{"compound": "hexagonal YIn3Si2", "space_group": "P6/mmm, hexagonal", "method": "DFT (PBEsol)", "remark": "doubtful", "lattice parameter a [Å]": 5.765}
{"compound": "tetragonal RbKHgO2", "space_group": "I4mm, tetragonal", "method": "DFT (PBE)", "lattice parameter a [Å]": 4.131, "cell length c [Å]": 14.28, "ρ [g/cc]": 4.867, "mean nearest-neighbour distance [Å]": 2.299}
{"compound": "GeSi9", "space_group": "Cm", "system": "+1% uniaxial strain along [010]", "method": "DFT (PBEsol)", "lattice parameter a [Å]": 12.78, "lattice parameter b [Å]": 3.902, "cell length c [Å]": 9.429, "ρ [g/cc]": 2.647, "mean nearest-neighbour distance [Å]": 2.357, "distance from germanium to the closest atom in its first coordination shell [Å]": 2.395}
{"compound": "orthorhombic TiCoIrAl", "space_group": "Pmmm, orthorhombic", "system": "under biaxial strain of +2% in the (010) plane", "method": "DFT (PBE)", "lattice parameter a [Å]": 3.365, "lattice parameter b [Å]": 3.960, "cell length c [Å]": 4.158, "ρ [g/cc]": 9.770, "mean nearest-neighbour distance [Å]": 2.598, "distance from aluminum to the closest atom in its first coordination shell [Å]": 2.598}
{"compound": "tetragonal Ba2TiSnO6", "space_group": "P4mm, tetragonal", "system": "under biaxial strain of -0.5% in the (001) plane", "method": "DFT (PBE)", "lattice parameter a [Å]": 5.744, "cell length c [Å]": 4.218, "ρ [g/cc]": 6.411, "mean nearest-neighbour distance [Å]": 2.151, "distance from titanium to the closest atom in its first coordination shell [Å]": 1.814, "largest Ti–ligand distance in the first coordination shell [Å]": 1.989}
{"compound": "orthorhombic GaAl4P5", "space_group": "Imm2, orthorhombic", "system": "+1% uniaxial deformation along [010]", "method": "r2SCAN meta-GGA", "lattice parameter a [Å]": 3.871, "lattice parameter b [Å]": 19.55, "cell length c [Å]": 5.446, "ρ [g/cc]": 2.679, "mean nearest-neighbour distance [Å]": 2.371, "distance from gallium to the closest atom in its first coordination shell [Å]": 2.370}
{"compound": "RuPtGeSi", "space_group": "P4mm", "method": "DFT (PBE)", "lattice parameter a [Å]": 2.963, "cell length c [Å]": 6.645, "ρ [g/cc]": 11.30, "mean nearest-neighbour distance [Å]": 2.572}
{"compound": "monoclinic Au4Ag", "space_group": "C2/m, monoclinic", "system": "+0.5% uniaxial deformation along [010]", "method": "DFT (PBEsol)", "lattice parameter a [Å]": 9.527, "lattice parameter b [Å]": 2.901, "cell length c [Å]": 7.038, "ρ [g/cc]": 17.59, "mean nearest-neighbour distance [Å]": 2.862, "distance from gold to the closest atom in its first coordination shell [Å]": 2.860}
{"compound": "monoclinic VPtNi", "space_group": "C2/c, monoclinic", "system": "under biaxial strain of +1.2% in the (001) plane", "method": "DFT (PBEsol)", "lattice parameter a [Å]": 4.563, "lattice parameter b [Å]": 7.974, "cell length c [Å]": 4.530, "ρ [g/cc]": 13.12, "mean nearest-neighbour distance [Å]": 2.590, "distance from platinum to the closest atom in its first coordination shell [Å]": 2.591}
{"compound": "ScGa2AlN4", "space_group": "P-42m", "system": "-0.5% biaxial strain in the (001) plane", "method": "DFT (PBEsol)", "lattice parameter a [Å]": 4.556, "cell length c [Å]": 4.544, "ρ [g/cc]": 4.707, "mean nearest-neighbour distance [Å]": 1.940, "distance from nitrogen to the closest atom in its first coordination shell [Å]": 1.908, "largest N–ligand distance in the first coordination shell [Å]": 2.052}
{"compound": "TaNbSe8", "space_group": "P422", "system": "-0.75% biaxial strain in the (001) plane", "method": "DFT (PBE)", "lattice parameter a [Å]": 5.943, "cell length c [Å]": 6.481, "ρ [g/cc]": 6.570, "mean nearest-neighbour distance [Å]": 2.585, "distance from tantalum to the closest atom in its first coordination shell [Å]": 2.685, "largest Ta–ligand distance in the first coordination shell [Å]": 2.685}
{"compound": "tetragonal VTaO4", "space_group": "I-4m2, tetragonal", "system": "non-spin-polarized", "method": "DFT (PBEsol)", "lattice parameter a [Å]": 3.910, "cell length c [Å]": 8.605, "ρ [g/cc]": 7.471, "mean nearest-neighbour distance [Å]": 1.958}
{"compound": "orthorhombic TiSi (titanium monosilicide)", "space_group": "Cmmm, orthorhombic", "method": "DFT (PBE)", "lattice parameter a [Å]": 3.641, "lattice parameter b [Å]": 4.220, "cell length c [Å]": 3.802, "ρ [g/cc]": 4.318, "mean nearest-neighbour distance [Å]": 2.632, "measured": "TiSi (Pnma): density 4.21 g/cm³ (X-ray)"}
{"compound": "orthorhombic SnSiO4", "space_group": "Cmmm, orthorhombic", "system": "under biaxial strain of -0.5% in the (001) plane", "method": "DFT (PBEsol)", "lattice parameter a [Å]": 6.247, "lattice parameter b [Å]": 6.404, "cell length c [Å]": 2.967, "ρ [g/cc]": 5.899, "mean nearest-neighbour distance [Å]": 1.839, "distance from silicon to the closest atom in its first coordination shell [Å]": 1.761}
{"compound": "ZrMo2O8 (zirconium molybdate)", "system": "2D form", "method": "DFT (PBEsol)", "lattice parameter a [Å]": 5.894, "mean nearest-neighbour distance [Å]": 1.783, "distance between the outermost atomic planes [Å]": 6.923}
{"compound": "CuAsO2", "space_group": "P3m1", "system": "at 4 GPa", "method": "DFT (PBE)", "lattice parameter a [Å]": 3.605, "cell length c [Å]": 4.756, "ρ [g/cc]": 5.287, "mean nearest-neighbour distance [Å]": 1.919, "d_min(Cu–any atom) [Å]": 2.067}
{"compound": "cubic thallous bromide", "space_group": "Pm-3m, cubic", "method": "DFT (PBE)", "lattice parameter a [Å]": 4.045, "ρ [g/cc]": 7.133, "mean nearest-neighbour distance [Å]": 3.503, "measured": "a = 3.985 Å, density 7.54 g/cm³ (single crystal, 240 K)"}
{"compound": "orthorhombic TaNbN2", "space_group": "Imm2, orthorhombic", "method": "DFT (PBE)", "lattice parameter a [Å]": 2.956, "lattice parameter b [Å]": 5.782, "cell length c [Å]": 5.119, "ρ [g/cc]": 11.46, "mean nearest-neighbour distance [Å]": 2.235}
{"compound": "trigonal Ga2AlN3", "space_group": "P3m1, trigonal", "method": "DFT-LDA", "lattice parameter a [Å]": 3.129, "cell length c [Å]": 7.661, "ρ [g/cc]": 5.328, "mean nearest-neighbour distance [Å]": 1.904, "distance from aluminum to the closest atom in its first coordination shell [Å]": 1.878, "largest Al–ligand distance in the first coordination shell [Å]": 1.901}
{"compound": "cubic AgCdSb", "space_group": "F-43m, cubic", "method": "DFT (PBEsol)", "lattice parameter a [Å]": 6.539, "ρ [g/cc]": 8.126, "mean nearest-neighbour distance [Å]": 2.831}
{"compound": "Pb3HfSn2O9", "space_group": "P4/mmm", "system": "at 10 GPa", "method": "DFT (PBE)", "lattice parameter a [Å]": 4.065, "cell length c [Å]": 12.12, "ρ [g/cc]": 9.795, "mean nearest-neighbour distance [Å]": 2.190, "distance from tin to the closest atom in its first coordination shell [Å]": 2.010, "largest Sn–ligand distance in the first coordination shell [Å]": 2.032}
{"compound": "tetragonal Co2SO6", "space_group": "P4_2/mnm, tetragonal", "method": "PBE+U", "lattice parameter a [Å]": 4.365, "cell length c [Å]": 8.613}
{"compound": "monoclinic Pt11Ni2In9", "space_group": "C2/m, monoclinic", "method": "DFT (PBE)", "lattice parameter a [Å]": 11.28, "lattice parameter b [Å]": 8.846, "cell length c [Å]": 9.617, "angle β between the conventional lattice vectors a and c [deg]": 125.6}
{"compound": "cubic Ho3Ni6Ga2", "space_group": "Im-3m, cubic", "method": "DFT (PBE)", "lattice parameter a [Å]": 8.856}